Simulation summary

## Ru4Y2BCP2 (C2/m, no. 12)
r2SCAN results
mean distance from C to its 2 nearest neighbours: 1.853 Å
mean distance from B to its 2 nearest neighbours: 1.916 Å